Computed values

We ran ωB97M-V//r2SCAN+rVV10 on the ligand transfer F* + AlCl(CH3)2 → CH3* + AlFCl(CH3), which hands CH3 to a top Si atom (originally bonded to 3 O and 1 F) on amorphous SiO<sub>2</sub> surface with an F coverage of 4.1 nm⁻² (simulation cell with a 1.45 nm² cross-section parallel to the surface) (remark: r2SCAN+rVV10 missed its lab check on barriers; a higher saddle may lie on the way; one patch of a glass that a learned potential made) and found that its activation energy from the adsorbed state is 1.33 eV, its transition-state energy vs. reactants at infinite separation is 0.51 eV, its activation energy of the reverse reaction, measured from the adsorbed products is 1.85 eV and its overall barrier height with desorption, max(E<sub>j</sub> − E<sub>i</sub>) for state j after state i is 1.33 eV.
We ran ωB97M-V//r2SCAN+rVV10 on the reaction SiH2(g) + H* → SiH3* (insertion in a surface bond) at a surface Si atom at a step's edge on H-terminated 4H-SiC(000-1) with bilayer steps (cell cross-section 2.62 nm² parallel to the surface) (remark: not checked against measurements) and found that its activation energy from the adsorbed state is 0.33 eV and its reverse activation barrier E<sub>a</sub>(rev) is 1.68 eV.
When the reaction SiH3(g) + H* → SiH4(g) (abstraction by a radical) at a surface Si atom at a step's edge on H-passivated Si(001)-(2×1) with nonrebonded SB step edges (cell cross-section 4.73 nm² parallel to the surface) is calculated with r2SCAN+rVV10 (remark: this method missed its lab check on barriers; a barrierless path may exist; the surface has already gained unpaired spins), the activation energy from the adsorbed state is 0.26 eV and the overall kinetic barrier for reaction and desorption (largest cumulative climb between any state and a later one) is 0.26 eV.
We ran rev-vdW-DF2//r2SCAN+rVV10 on the reaction SiHCl3(g) → SiHCl2* + Cl* (dissociative adsorption; SiHCl2 goes to the Ge adatom and Cl to the Ge rest atom) at an adatom and the nearest rest atom (bare Ge and bare Ge) on clean germanium (111) surface with a 2×2 array of adatoms (cell cross-section 1.66 nm² parallel to the surface) (remark: r2SCAN+rVV10 missed its lab check on barriers) and found that its activation energy from the adsorbed state is 1.19 eV, its saddle-point energy relative to the separated reactants is 0.77 eV, its reverse activation barrier E<sub>a</sub>(rev) is 1.35 eV and its overall activation energy, largest rise from any state to a later one is 1.19 eV.
When the reaction BH3(g) → BH2* + H* (dissociative adsorption) at the two atoms of one dimer (bare Ge and bare Ge) on clean 2×1 surface of pseudomorphic Si<sub>0.5</sub>Ge<sub>0.5</sub>(001) with the Si in-plane lattice parameter (in-plane strain −2.0%) (cell cross-section 2.36 nm² parallel to the surface) is calculated with HSE06-D3(BJ)//r2SCAN+rVV10 (remark: r2SCAN+rVV10 missed its lab check on barriers; one random arrangement of the alloy), the activation energy from the adsorbed state is 0.13 eV, the saddle-point energy relative to the separated reactants is -1.29 eV and the reverse activation barrier E<sub>a</sub>(rev) is 0.10 eV.
When the reaction [C6H6N]* + MoCl5 → Cl* + [C6H6N]MoCl4 at a full inhibitor layer of aniline (bound by aniline → C6H6N* + H*; 4.5 per nm²) on bare TiSi<sub>2</sub>(001) in the C54 phase (cell footprint 1.57 nm²) is calculated with optB88-vdW//r2SCAN+rVV10 (remark: not checked against measurements; from a constrained structure, not a true saddle; the adsorbed precursor is ionized, so this holds only at about one per cell; the slab has a lower form), the activation barrier from the adsorbed state is 2.06 eV.
We ran optB88-vdW//r2SCAN+rVV10 on the reaction O-H* + Ru(EtCp)(NC4H4) → O-Ru(EtCp)* + pyrrole (Ru(EtCp)(NC4H4) = (ethylcyclopentadienyl)(pyrrolyl)ruthenium) on model native oxide of W: a-WO<sub>3</sub>, 4.1 OH nm⁻² (cell footprint 1.46 nm²) (remark: r2SCAN+rVV10 missed its lab check on barriers; one patch of a glass that a learned potential made) and found that its activation barrier from the adsorbed state is 0.40 eV and its E<sub>TS</sub> − E(separated reactants) is -1.22 eV.
When the etch step (*N)2SiF2 + H(g) → (*N)SiHF2 + *N• (H• breaking the Si-N back bond, from the Si side; once the site has reacted with 1 HF; the site also has a dative bond to *NH2) on NH<sub>2</sub>/NH-terminated β-Si<sub>3</sub>N<sub>4</sub>(0001) (6.0 and 6.0 nm⁻², respectively) (simulation cell with a 1.50 nm² cross-section parallel to the surface) is calculated with r2SCAN+rVV10 (remark: this method missed its lab check on barriers; a lower path may exist; semilocal DFT tends to lower or remove radicals' barriers), the activation energy from the adsorbed state is 0.44 eV, the transition-state energy vs. reactants at infinite separation is 0.28 eV, the barrier height for the reverse reaction is 0.03 eV and the overall energy barrier (largest energy rise from any state to any later state) is 0.44 eV.
We ran r2SCAN+rVV10 on the reaction H* + H* → H2(g) (recombinative desorption) at the two atoms of one dimer (Ge-H and Ge-H) on strained Ge<sub>0.875</sub>Sn<sub>0.125</sub>(001)-(2×1):H, lattice-matched in plane to Ge (strain −1.9%) (cell cross-section 2.56 nm² parallel to the surface) (remark: this method missed its lab check on barriers; one random arrangement of the alloy) and found that its activation energy is 2.07 eV and its reverse reaction barrier relative to the adsorbed product state is 0.84 eV.
When the reaction Mo(cht)(CO)3 → Mo(cht)(CO)2* + CO (Mo(cht)(CO)3 = tricarbonyl(cycloheptatriene)molybdenum) on TiN(111), with a full layer of O in the places of the next N, and H on one O in three (0.93 nm² cell) is calculated with RPBE//r2SCAN+rVV10 (remark: r2SCAN+rVV10 missed its lab check on barriers; a higher saddle may lie on the way), the activation barrier from the adsorbed state is 2.33 eV and the E<sub>TS</sub> − E(separated reactants) is 2.55 eV.
We ran ωB97M-V//r2SCAN+rVV10 on the reaction H2S(g) → SH* + H* (dissociative adsorption; SH goes to the Ga atom and H to the As atom) at a threefold atom at the trench's edge and the dimer atom that it bears (bare Ga and bare As) on adsorbate-free GaAs(001)-β2(2×4) (cell cross-section 2.55 nm² parallel to the surface) (remark: r2SCAN+rVV10 missed its lab check on barriers) and found that its activation energy from the adsorbed state is 0.97 eV, its saddle-point energy relative to the separated reactants is 0.24 eV and its reverse activation barrier E<sub>a</sub>(rev) is 1.37 eV.
When the reaction [C6H5N]H* + Hf(NEtMe)4 → [C6H5N]Hf(NEtMe)3* + HNEtMe (Hf(NEtMe)4 = tetrakis(ethylmethylamido)hafnium) at a full inhibitor layer of aniline (bound by aniline + OH* → C6H6N* + H2O; 4.2 per nm²) on amorphous HfO<sub>2</sub> with 6.7×10¹⁴ OH/cm² (cell footprint 1.19 nm²) is calculated with rev-vdW-DF2//r2SCAN+rVV10 (remark: not checked against measurements; a higher saddle may lie on the way; an unconfirmed saddle; crowded by its periodic images; one patch of a glass that a learned potential made), the activation barrier from the adsorbed state is 2.45 eV.
When the reaction Ru(C6H6)(chd) → Ru(C6H6)* + chd (with further changes of bonds; Ru(C6H6)(chd) = (benzene)(1,3-cyclohexadiene)ruthenium) on amorphous Al<sub>2</sub>O<sub>3</sub> with 7.2×10¹⁴ OH/cm² (cell footprint 1.11 nm²) is calculated with HSE06-D3(BJ)//r2SCAN+rVV10 (remark: r2SCAN+rVV10 missed its lab check on barriers; a lower path may exist; crowded by its periodic images; includes a surface proton's move; one patch of a glass that a learned potential made; other bonds change too; the slab has a lower form), the activation barrier from the adsorbed state is 2.40 eV.
We ran rev-vdW-DF2//r2SCAN+rVV10 on the reaction SiH(NMe2)3 → Si(NMe2)3* + H* (SiH(NMe2)3 = tris(dimethylamino)silane) on bare copper(111) (cell footprint 0.88 nm²) (remark: r2SCAN+rVV10 missed its lab check on barriers) and found that its activation barrier from the adsorbed state is 0.20 eV and its E<sub>TS</sub> − E(separated reactants) is -0.55 eV.
We ran rev-vdW-DF2//r2SCAN+rVV10 on the ligand transfer F* + Hhfac → hfac* + HF, which hands hfac to a top Mg atom (originally bonded to 5 F) on MgF2(110) (1.58 nm² cell) (remark: r2SCAN+rVV10 missed its lab check on barriers; a lower path may exist; the products lie above the transition state; the saddle covers only part of the step) and found that its ΔE‡ relative to the initial state is 0.38 eV and its transition-state energy vs. reactants at infinite separation is -0.77 eV.
We ran r2SCAN+rVV10 on the reaction Mo(C6H6)2 → C12H11Mo* + H* (by C-H scission) at a full inhibitor layer of (dimethylamino)trimethylsilane (bound by SiMe3(NMe2) → SiC5H14N* + ½ H2; 2.0 per nm²), less one molecule per cell, on bare molybdenum(110) (cell footprint 1.54 nm²) (remark: not checked against measurements) and found that its activation barrier from the adsorbed state is 0.11 eV.